* copper dialuminide (CuAl₂) (space group P3̄m1, #164), in the unit cell of NiAl₂: DFT (PBE) D(E) averaged from about 0.2 eV below to about 0.2 eV above E_F 0.239 states/eV per atom
* ZrTi₂VSi₄ (space group Pmm2, #25): BLYP (remark: doubtful: the k-mesh, or the interpolation on it, may be too coarse) D(E) averaged from about 0.2 eV below to about 0.2 eV above E_F 0.570 states/eV per atom
* GaAl2 (space group P-3m1): DFT (r2SCAN) D(E) averaged from about 0.2 eV below to about 0.2 eV above E_F 0.360 states/eV per atom, avg. Fermi velocity v_F 14.17 10⁵ m/s
* VPtTe₄ (space group P2/m, #10), biaxial ε_∥ = +1.5%, (100) plane: PBE+D3(BJ) D(E) averaged from about 0.2 eV below to about 0.2 eV above E_F 0.642 states/eV per atom, near-E_F spin polarization 50.43 %, highest spin moment of any atom 1.573 μ_B, strain-induced change in total energy 3.279 meV/atom, mean in-plane stress (negative in compression) 1.389 GPa
* Heusler MnNi2Ge (space group Fm-3m): optB88-vdW D(E) averaged from about 0.2 eV below to about 0.2 eV above E_F 0.689 states/eV per atom, avg. Fermi velocity v_F 3.916 10⁵ m/s, near-E_F spin polarization -26.48 %, highest spin moment of any atom 3.260 μ_B
* Ni₃Zn₃GaSb (space group Amm2, #38): DFT (PBE) D(E) averaged from about 0.2 eV below to about 0.2 eV above E_F 0.412 states/eV per atom
* Ru2N (space group R-3m), +5.4% shear strain between [0001] and [1-100]: DFT (r2SCAN) D(E) averaged from about 0.2 eV below to about 0.2 eV above E_F 1.032 states/eV per atom, avg. Fermi velocity v_F 4.344 10⁵ m/s, strain-induced change in total energy 4.383 meV/atom, shear component of the stress tensor 2.191 GPa
* Ga2AsSb (space group R3m), +4.5% uniaxial strain along [0001]: RPBE D(E) averaged from about 0.2 eV below to about 0.2 eV above E_F 0.043 states/eV per atom